{"compound": "Sr5Bi2Te2", "space_group": "R3", "method": "r2SCAN+rVV10", "bulk modulus B0 [GPa]": 34}
{"compound": "CrB-type YSi", "system": "(111)-oriented surface", "method": "r2SCAN", "remark": "on (111), nearest to Si and Y", "r2SCAN NH3* dissociation barrier [eV]": 0.94, "TS energy for NH3 bond scission calculated with the r2SCAN meta-GGA [eV]": -0.06, "DFT-r2SCAN energy of side-by-side NH3 dissociation products [eV]": -1.09}
{"compound": "Ga2SiO5", "space_group": "C2/c", "system": "(10-1)-oriented surface", "method": "r2SCAN", "surface energy γ [J m-2]": 1.25}
{"compound": "KLa2AgTe4", "space_group": "P21/c", "method": "HSE06", "computed minimum direct band gap [eV]": 2.04, "computed energy gap including spin-orbit interaction [eV]": 1.71}
{"compound": "SbSiTe3", "space_group": "R-3", "method": "r2SCAN+D4", "shear elastic modulus [GPa]": 13, "elastic modulus (E) [GPa]": 33}
{"compound": "Zr2Nb3AlGeSi2", "space_group": "Pnma", "method": "r2SCAN", "total magnetic moment per atom [μB/atom]": 0.00}
{"compound": "Mn2Ti2F15", "space_group": "C2", "method": "r2SCAN+U+rVV10", "remark": "the magnetic order is undecided", "total magnetic moment per atom [μB/atom]": 0.37}
{"compound": "SrZr3C2N2", "space_group": "R-3m", "system": "(0001)-oriented surface", "method": "r2SCAN", "work function [eV]": 2.68}
{"compound": "Li8Ca5MgSi4N12", "space_group": "P2/m", "method": "r2SCAN", "E_form [eV atom⁻¹]": -1.14}
{"compound": "CsHf11Bi3", "space_group": "P-3m1", "method": "r2SCAN+rVV10", "bulk modulus B0 [GPa]": 49}
{"compound": "RbInSe2", "space_group": "I-42d", "method": "r2SCAN", "crystal density [g/cm^3]": 4.34, "E_hull (compound itself excluded from the hull) [meV atom⁻¹]": 48, "E_coh [eV atom⁻¹]": 3.13}
{"compound": "Ga7As3O18", "space_group": "P-1", "method": "r2SCAN", "crystal density [g/cm^3]": 5.90, "E_hull (compound itself excluded from the hull) [meV atom⁻¹]": 53, "E_coh [eV atom⁻¹]": 4.60}